Calculated properties

DFT-HSE06 predicts that Cu2Ag [Cmcm, No. 63] (remark: doubtful: it includes the strain energy of another functional's geometry) has a formation energy of 0.1 eV per atom.
vdW-DF-cx predicts that beta-V2O5 (remark: doubtful: it includes the strain energy of another functional's geometry) has a formation energy of -2.5 eV per atom. As measured, V2O5 (Pmmn) has a formation enthalpy of -373 kcal/mol (298 K).